{"compound": "Ba2Al3", "space_group": "P-1, No. 2", "system": "Hg replacing Al (site 1 of 2), 1 in every 18 substituted", "method": "PET-OMat-S (machine-learned potential)", "substitutional energy [eV]": -0.31}
{"compound": "TaB2", "space_group": "P-3m1, No. 164", "system": "Mg replacing Ta, 1 in every 18 substituted", "method": "r2SCAN+SOC", "substitutional energy [eV]": 0.25}
{"compound": "Mg6Ga5N", "space_group": "R-3c", "system": "Si substituting for Ga (10-fold site), 1 in 10", "method": "SOGGA", "remark": "doubtful: it includes the strain energy of another functional's geometry", "substitutional energy [eV]": 0.49}
{"compound": "CsLiCdTe2", "space_group": "I-4m2, No. 119", "system": "K replacing Cs, 1 in every 9 substituted", "method": "vdW-DF2", "remark": "doubtful: it includes the strain energy of another functional's geometry", "substitutional energy [eV]": 0.37}
{"compound": "LuZn12", "space_group": "C2/m, No. 12", "system": "In replacing Zn (10-fold site), 1 in every 24 substituted", "method": "GGA-PBEsol", "substitutional energy [eV]": 0.85}
{"compound": "GaGeSb", "space_group": "P-3m1, No. 164", "system": "As replacing Ge, 1 in every 8 substituted", "method": "LDA", "remark": "doubtful: it includes the strain energy of another functional's geometry", "substitutional energy [eV]": 0.45}
{"compound": "sudovikovite (PtSe2)", "system": "Te replacing Pt, 1 in every 9 substituted", "method": "r2SCAN+rVV10", "remark": "doubtful: it includes the strain energy of another functional's geometry", "substitutional energy [eV]": 1.81}
{"compound": "Y6Te3Se2", "space_group": "C2/m, No. 12", "system": "P replacing Se, 1 in every 6 substituted", "method": "r²SCAN", "substitutional energy [eV]": 0.02}
{"compound": "NaCl-type ScSe", "system": "Cl replacing Se, 1 in every 16 substituted", "method": "HSE06", "remark": "doubtful: it includes the strain energy of another functional's geometry", "substitutional energy [eV]": 1.34}
{"compound": "ZrGa2-type TiAl2", "system": "Pb replacing Al (site 3 of 3), 1 in every 24 substituted", "method": "PET-OMat-S (machine-learned potential)", "substitutional energy [eV]": 1.76}
{"compound": "YPt2Ge2", "space_group": "Cmme, No. 67", "system": "As replacing Ge (4-fold site), 1 in every 12 substituted", "method": "GGA-PBEsol", "substitutional energy [eV]": 0.30}
{"compound": "RhCu3Al6", "space_group": "P3m1", "system": "Ga substituting for Al (site 1 of 6), 1 in 18", "method": "GGA-PBEsol", "substitutional energy [eV]": 0.19}
{"compound": "Pd5SnSe", "space_group": "P4/mmm, No. 123", "system": "Pb replacing Sn, 1 in every 4 substituted", "method": "r²SCAN", "substitutional energy [eV]": 0.78}
{"compound": "Sr2SnO4", "space_group": "Cmce, No. 64", "system": "Pb replacing Sr, 1 in every 8 substituted", "method": "GGA-PBEsol", "substitutional energy [eV]": 3.95}
{"compound": "c-Zr3N4", "system": "Ca replacing Zr, 1 in every 12 substituted", "method": "WC", "remark": "doubtful: it includes the strain energy of another functional's geometry", "substitutional energy [eV]": 3.60}
{"compound": "FeB", "space_group": "Cmcm, No. 63", "system": "Mo replacing Fe, 1 in every 12 substituted", "method": "N12", "remark": "doubtful: it includes the strain energy of another functional's geometry", "substitutional energy [eV]": 0.63}